Compound	Space group	Theory	Remark	Calculated Eg [eV]
TlDy15O23(O2)	P1	HSEsol	4f levels left out	4.2
CsRbSc2O4	Pc	HSE	-	5.1